{"compound": "Li₅MgIn₂", "space_group": "#166", "system": "spin-orbit: if heavy", "method": "phonons alone in r2SCAN, at 300 K", "phonon-limited resistivity at 300 K in r2SCAN, with any correction for spin-orbit coupling [μΩ cm]": 11.03, "mean free path of electrons at 300 K in r2SCAN, with any correction for spin-orbit coupling [nm]": 10.8}
{"compound": "Zr₂Be₂Tl", "space_group": "#127", "system": "spin-orbit: if heavy", "method": "the Boltzmann equation for a metal (on r2SCAN's electron-phonon coupling, with PBEsol's spin-orbit correction)", "phonon-limited resistivity at 300 K in r2SCAN, with any correction for spin-orbit coupling [μΩ cm]": 42.54, "phonon-limited resistivity at 300 K along the best direction [μΩ cm]": 28.83, "ratio of the highest to the lowest resistivity by direction": 1.94, "mean free path of electrons at 300 K in r2SCAN, with any correction for spin-orbit coupling [nm]": 5.7, "Drude lifetime of the electrons at 300 K in r2SCAN, with any correction for spin-orbit coupling [fs]": 12.9, "resistivity at 300 K of a square wire 8 nm wide in r2SCAN, with any correction for spin-orbit coupling [μΩ cm]": 43.9}
{"compound": "TaNb₂C₂", "space_group": "#15", "system": "spin-orbit: if heavy", "method": "the Boltzmann equation for a metal (on r2SCAN's electron-phonon coupling, with PBEsol's spin-orbit correction)", "phonon-limited resistivity at 300 K in r2SCAN, with any correction for spin-orbit coupling [μΩ cm]": 21.70, "phonon-limited resistivity at 300 K along the best direction in r2SCAN, with any correction for spin-orbit coupling [μΩ cm]": 10.92, "ratio of the highest to the lowest resistivity by direction in r2SCAN, with any correction for spin-orbit coupling": 4.37, "mean free path of electrons at 300 K in r2SCAN, with any correction for spin-orbit coupling [nm]": 7.3, "Drude lifetime of the electrons at 300 K [fs]": 13.0, "resistivity at 300 K of a square wire 8 nm wide in r2SCAN, with any correction for spin-orbit coupling [μΩ cm]": 39.9}
{"compound": "C54 titanium disilicide", "space_group": "#70", "system": "spin-orbit: if heavy", "method": "phonons alone in r2SCAN, at 300 K", "phonon-limited resistivity at 300 K in r2SCAN, with any correction for spin-orbit coupling [μΩ cm]": 11.13, "mean free path of electrons at 300 K in r2SCAN, with any correction for spin-orbit coupling [nm]": 12.2}
{"compound": "Nb₃Mo₃Ge₂", "space_group": "#155", "system": "spin-orbit: if heavy", "method": "phonons alone in r2SCAN, at 300 K", "phonon-limited resistivity at 300 K in r2SCAN, with any correction for spin-orbit coupling [μΩ cm]": 50.22, "mean free path of electrons at 300 K in r2SCAN, with any correction for spin-orbit coupling [nm]": 4.2}
{"compound": "ScTiN₂", "space_group": "#141", "system": "spin-orbit: if heavy", "method": "phonons alone in r2SCAN, at 300 K", "phonon-limited resistivity at 300 K in r2SCAN, with any correction for spin-orbit coupling [μΩ cm]": 23.00, "mean free path of electrons at 300 K in r2SCAN, with any correction for spin-orbit coupling [nm]": 4.8}
{"compound": "ScZrGe₄", "space_group": "#59", "system": "spin-orbit: if heavy", "method": "phonons alone in r2SCAN, at 300 K", "phonon-limited resistivity at 300 K in r2SCAN, with any correction for spin-orbit coupling [μΩ cm]": 24.83, "mean free path of electrons at 300 K in r2SCAN, with any correction for spin-orbit coupling [nm]": 8.4}
{"compound": "TaW₇", "space_group": "#229", "system": "spin-orbit: if heavy", "method": "the Boltzmann equation for a metal (on r2SCAN's electron-phonon coupling, with PBEsol's spin-orbit correction)", "phonon-limited resistivity at 300 K in r2SCAN, with any correction for spin-orbit coupling [μΩ cm]": 5.12, "phonon-limited resistivity at 300 K along the best direction in r2SCAN, with any correction for spin-orbit coupling [μΩ cm]": 5.12, "ratio of the highest to the lowest resistivity by direction in r2SCAN, with any correction for spin-orbit coupling": 1.00, "mean free path of electrons at 300 K [nm]": 24.4, "Drude lifetime of the electrons at 300 K in r2SCAN, with any correction for spin-orbit coupling [fs]": 23.3, "resistivity at 300 K of a square wire 8 nm wide in r2SCAN, with any correction for spin-orbit coupling [μΩ cm]": 23.3}
{"compound": "Y3RuCu2", "space_group": "P-3m1", "system": "spin-orbit: if heavy", "method": "phonons alone in r2SCAN, at 300 K", "phonon-limited resistivity at 300 K in r2SCAN, with any correction for spin-orbit coupling [μΩ cm]": 18.18, "mean free path of electrons at 300 K in r2SCAN, with any correction for spin-orbit coupling [nm]": 6.4}
{"compound": "Nb₃Rh₇", "space_group": "#65", "system": "spin-orbit: if heavy", "method": "phonons alone in r2SCAN, at 300 K", "phonon-limited resistivity at 300 K in r2SCAN, with any correction for spin-orbit coupling [μΩ cm]": 19.31, "mean free path of electrons at 300 K in r2SCAN, with any correction for spin-orbit coupling [nm]": 9.1}
{"compound": "HfNb₂C₂", "space_group": "#166", "system": "spin-orbit: if heavy", "method": "the Boltzmann equation for a metal (on r2SCAN's electron-phonon coupling, with PBEsol's spin-orbit correction)", "phonon-limited resistivity at 300 K in r2SCAN, with any correction for spin-orbit coupling [μΩ cm]": 17.83, "phonon-limited resistivity at 300 K along the best direction in r2SCAN, with any correction for spin-orbit coupling [μΩ cm]": 16.88, "ratio of the highest to the lowest resistivity by direction in r2SCAN, with any correction for spin-orbit coupling": 1.19, "mean free path of electrons at 300 K in r2SCAN, with any correction for spin-orbit coupling [nm]": 13.3, "Drude lifetime of the electrons at 300 K [fs]": 21.1, "resistivity at 300 K of a square wire 8 nm wide in r2SCAN, with any correction for spin-orbit coupling [μΩ cm]": 41.1}
{"compound": "Cu₅Ge", "space_group": "#189", "system": "spin-orbit: if heavy", "method": "phonons alone in r2SCAN, at 300 K", "phonon-limited resistivity at 300 K in r2SCAN, with any correction for spin-orbit coupling [μΩ cm]": 7.26, "mean free path of electrons at 300 K in r2SCAN, with any correction for spin-orbit coupling [nm]": 12.3}
{"compound": "TlPb", "space_group": "#123", "system": "spin-orbit: if heavy", "method": "the Boltzmann equation for a metal (on r2SCAN's electron-phonon coupling, with PBEsol's spin-orbit correction)", "phonon-limited resistivity at 300 K in r2SCAN, with any correction for spin-orbit coupling [μΩ cm]": 40.46, "phonon-limited resistivity at 300 K along the best direction [μΩ cm]": 40.12, "ratio of the highest to the lowest resistivity by direction": 1.03, "mean free path of electrons at 300 K in r2SCAN, with any correction for spin-orbit coupling [nm]": 3.1, "Drude lifetime of the electrons at 300 K in r2SCAN, with any correction for spin-orbit coupling [fs]": 2.3, "resistivity at 300 K of a square wire 8 nm wide in r2SCAN, with any correction for spin-orbit coupling [μΩ cm]": 47.6}